compound  space group  system  experiment  theory  remark  result
hafnium zirconium nitride (HfZr2N3)  I4/mmm, #139  (110) facet, t_film = 9.2 Å  -  DFT-r2SCAN  doubtful: it includes the strain energy of another functional's geometry  surface energy 1.7 J/m2
In  Im-3m, #229  (111) facet, t_film = 5.5 Å  In (phase not stated): work function = 4.12 eV (polycrystal or average over low-index faces)  DFT-r2SCAN  -  work function 4.2 eV
Mg-Sn compound Mg2Sn  -  (111) film, thickness ~12 Å, Hg replacing the outermost Mg atoms  -  DFT-PBE  -  mean distance to the nearest neighbour 2.876 Å; height between the outermost atoms 8.953 Å; distance from a replaced site to the nearest atom of the rest of the film 2.804 Å
hafnium vanadium carbide (Hf2VC3)  Immm, #71  -  -  PET-OMat-S (machine-learned potential)  -  formation energy -0.7 eV/atom
yttrium scandium nitride (Y2Sc3N5)  C2/m, #12  Zr incorporated on the Sc sublattice (Zr_{Sc}) (site 1 of 2), 1 of 9 replaced  -  DFT-PBEsol  -  lattice constant a 10.87 Å; lattice constant b 3.280 Å; lattice constant c 8.049 Å; mean distance from the doped site to its 6 nearest neighbours 2.260 Å; change in volume per atom -0.021 %
CoNiB2  P21/m  (001) surface, 16.0 Å film  -  DFT-PBEsol  -  mean distance to the nearest neighbour 1.924 Å; distance between the film's outermost nuclei 14.79 Å; shortest distance between two atoms 1.778 Å
1T-TiSe2  P-3m1  Al substituting for Ti, 1 in 9  -  rVV10  -  density of states within about 0.4 eV of the Fermi level 0.303 states/eV per atom
GaAlO3  R-3  Sn substituting for Ga, 1 in 8  -  MACE-MPA-0 (machine-learned potential)  -  substitution energy 1.7 eV
CoPtGeSi  P21, #4  (100) facet, t_film = 4.8 Å  -  DFT-PBE  -  work function 4.8 eV
CaLiAs  P-62m  (10-10) surface, 18.6 Å film  -  HSE06@PBE  -  calculated band gap 1.5 eV
HgZnSe2  P3m1  -  -  DFT-PBE  doubtful: so small a gap may close between the k-points  calculated band gap 0.1 eV
gallium aluminum arsenide (GaAl2As3)  P3m1, #156  (11-20) facet, t_film = 10.1 Å  -  SCAN  doubtful: it includes the strain energy of another functional's geometry  surface energy 0.8 J/m2
indium gallium antimonide (In2GaSb3)  Imm2, #44  -  -  PBE+D3  without LO-TO splitting  highest zone-center phonon frequency 224 cm-1
Mo4S2AsTe5  Cm, #8  pair arrangement: intermediate  -  DFT (LDA)  doubtful  net spin moment of the cell 0.001 μB; largest spin moment on one atom 0.000 μB
SnSiO4  Pmmm  -  -  SevenNet-0 (machine-learned potential)  -  bulk modulus 219 GPa
3R-InCuO2  -  (10-10) facet, t_film = 4.8 Å  -  DFT-PBE  -  work function 5.5 eV
strontium cadmium iridium oxide (Sr3CdIrO6)  R-3c, #167  Ga incorporated on the Ir sublattice (Ga_{Ir}), 1 of 4 replaced  -  DFT (LDA)  doubtful  density of states within about 0.4 eV of the Fermi level 0.315 states/eV per atom; spin polarisation near the Fermi level -37.48 %; net spin moment of the cell 3.794 μB
SnO2  Pbca  neutral Sn interstitial, 48-atom cell  -  DFT-PBEsol  -  largest shift of a host atom 0.684 Å
Ti3CN2  P-3m1  (10-10) surface, 5.2 Å film  -  DFT-PBEsol  -  surface energy 3.4 J/m2
BiSbSTe2  R3m  -  -  MACE-MPA-0+D3(BJ) (machine-learned potential)  -  elastic constant C44 24.93 GPa; Poisson's ratio (Hill average) 0.309
PtCoO2  R-3m  (11-20) surface, 7.0 Å film  -  DFT-PBEsol  -  mean distance to the nearest neighbour 1.886 Å; distance between the film's outermost nuclei 5.589 Å; shortest distance between two atoms 1.836 Å
AgCu  P4/nmm  (110) surface, 7.9 Å film  -  DFT-PBEsol  -  surface energy 1.3 J/m2
titanium nitride (TiN)  -  (001) facet, t_film = 18.8 Å  -  DFT (LDA)  -  mean distance to the nearest neighbour 2.052 Å; distance between the film's outermost nuclei 16.79 Å; shortest distance between two atoms 1.955 Å
Au  Fm-3m  (001) surface, 6.2 Å film  -  DFT-PBE  -  density of states within about 0.2 eV of the Fermi level 0.364 states/eV per atom
cadmium mercury zinc sulfide (CdHgZn3S5)  R3m, #160  -  -  DFT-PBEsol  -  mean electron effective mass 0.11 m_e
BiSbSeTe2  C2/m, #12  sheet, 1-layer-thick film  -  r2SCAN+D4  -  electron affinity 4.3 eV
tantalum sulfide (TaS2)  R-3m, #166  sheet, 5 ML  -  PBE+D3(BJ)  -  cleavage energy 0.6 J/m2
barium silver hafnium oxide (BaAg2HfO4)  C2/m, #12  (010) facet, t_film = 5.1 Å  -  DFT-PBEsol  -  ionization energy 4.0 eV
CdI2  R3m  sheet, 1 layer  -  PBE+D3(BJ)  -  mean electron effective mass 0.47 m_e
In3GaTe2Se2  P3m1, #156  Bi incorporated on the Te sublattice (Bi_{Te}) (site 1 of 2), 1 of 8 replaced  -  DFT (LDA)  doubtful: it includes the strain energy of another functional's geometry  substitution energy 1.2 eV
cadmium tin oxide (CdSnO3)  C2/m, #12  N incorporated on the O sublattice (N_{O}) (next to 3 Cd and 1 Sn), dopant: N, 16.7%  undoped CdSnO3 (perovskite): band gap = 3.0 eV  HSEsol  -  calculated widest gap near the Fermi level 0.381 eV; calculated gap between filled and empty levels 0.381 eV; net spin moment of the cell 1 μB; largest spin moment on one atom 0.643 μB
P  -  sheet  -  r2SCAN+rVV10  -  electron affinity 4.3 eV